Simulation summary

With PBE+D4, we obtain for GaIn2PAs2 [I-4m2, no. 119] a ΔHf of -0.22 eV per atom.
Calculations on CuIr [P4/mmm] with PBEsol yield a ΔHf of 0.28 eV per atom.
With TPSS, we obtain for Hf2Ti2NbN5 [R3m, no. 160] (remark: doubtful: it includes the strain energy of another functional's geometry) a ΔHf of -1.67 eV per atom.
With MACE-MPA-0 (machine-learned potential), we obtain for TiHf2NbSe8 [Cmm2, no. 35] a ΔHf of -0.98 eV per atom.
Calculations on NiCoSi [Pnma, no. 62] with PBE yield a ΔHf of -0.50 eV per atom.
Calculations on beta′-molybdenum trioxide with LDA yield a ΔHf of -2.12 eV per atom. As measured, MoO3 (molybdite, Pnma) has a formation enthalpy of -745.2 kJ/mol (298 K).
Calculations on TaNb2N3 [Immm, no. 71] with SCAN (remark: doubtful: it includes the strain energy of another functional's geometry) yield a ΔHf of -1.07 eV per atom.
With PBEsol, we obtain for B2 cesium bromide a ΔHf of -1.90 eV per atom. Experiment gives CsBr (Pm-3m) a formation enthalpy of -395 kJ/mol (298 K).
With PET-OMat-S (machine-learned potential), we obtain for a 2D sheet of Sc2SSe2 a ΔHf of -1.71 eV per atom.
Calculations on ordered K0.5Li0.5BiO3 [R32, no. 155] with SevenNet-l3i5 (machine-learned potential) yield a ΔHf of -1.08 eV per atom.
With optB88-vdW, we obtain for W3SnS6Se2 [Pm, no. 6] a ΔHf of -0.59 eV per atom.
With PW91, we obtain for CaSO4 (calcium sulfate) [Pmn2_1, no. 31] (remark: doubtful: it includes the strain energy of another functional's geometry) a ΔHf of -2.26 eV per atom. In the lab, CaSO4 (Cmcm) shows a formation enthalpy of -338.73 kcal/mol (single crystal, 298 K, insoluble form).
With AM05, we obtain for SrHfSe3 (strontium hafnium selenide) [P4mm, no. 99] (remark: doubtful: it includes the strain energy of another functional's geometry) a ΔHf of -1.42 eV per atom.
With PBE, we obtain for BeSnO2 [I-42d, no. 122] (remark: doubtful: it includes the strain energy of another functional's geometry) a ΔHf of -1.57 eV per atom.
With PBE, we obtain for Li8TiGeO8 [Amm2, no. 38] a ΔHf of -2.23 eV per atom.
Calculations on orthorhombic cobalt ditelluride [Pnnm, no. 58] with MACE-MPA-0 (machine-learned potential) (remark: doubtful: it includes the strain energy of another functional's geometry) yield a ΔHf of -0.22 eV per atom. When it is measured, the formation enthalpy is -19.5 kcal/mol (measured at 603-723 K, corrected to 298 K with estimated heat capacity change, emf cell).
Calculations on TaSnSe4 [P2/m, no. 10] with PBE+D3(BJ) yield a ΔHf of -0.54 eV per atom.
With r2SCAN+rVV10, we obtain for Sn3Si4Ge7 [R3m, no. 160] (R3m ordering, 29% unlike pairs) (remark: doubtful: it includes the strain energy of another functional's geometry) a ΔHf of 0.09 eV per atom.
Calculations on Sn3SSeTe [P3m1, no. 156] with SevenNet-l3i5 (machine-learned potential) yield a ΔHf of -0.37 eV per atom.
Calculations on HfSiC2 [P3m1] with SevenNet-0 (machine-learned potential) yield a ΔHf of -0.19 eV per atom.
With PBEsol, we obtain for Mg3P2 (magnesium phosphide) [P-3m1, no. 164] a ΔHf of -0.65 eV per atom. When Mg3P2 (Ia-3) is measured, the formation enthalpy is -464 kJ/mol (298 K).
Calculations on HfTaSi4 [F222, no. 22] with SCAN (remark: doubtful: it includes the strain energy of another functional's geometry) yield a ΔHf of -0.43 eV per atom.
Calculations on Ga2NAs [P3m1] with PBEsol yield a ΔHf of -0.12 eV per atom.
Calculations on Cr3ZnInO8 [P6_3mc, no. 186] with PBE+U yield a ΔHf of -2.04 eV per atom.